crystal & case & functional & remark & kinematic threshold energy E$_{th}$ of incident H ions for any lasting lattice damage [eV] & kinematic threshold energy E$_{th}$ of incident He ions for any lasting lattice damage [eV] & kinematic threshold energy E$_{th}$ of incident B ions for any lasting lattice damage [eV] & kinematic threshold energy E$_{th}$ of incident F ions for any lasting lattice damage [eV] & kinematic threshold energy E$_{th}$ of incident Ar ions for any lasting lattice damage [eV] & kinematic threshold energy E$_{th}$ of incident As ions for any lasting lattice damage [eV] \\
\hline
Se$_2$W & W primary knock-on atom (PKA), 2H, bonded to 6 Se, 150-atom periodic cell, 0 K, lattice optimised with r2SCAN+rVV10, four-index PKA direction [0.69 0.31 -1 -0.51], 31° from the closest bond, path 1.3 Å from the Se atom lying 2.2 Å ahead & r2SCAN molecular dynamics & not checked against measurements; from the kinematics of one head-on collision with a free atom & 1200 & 312 & 124 & 76.6 & 44.3 & 31.6 \\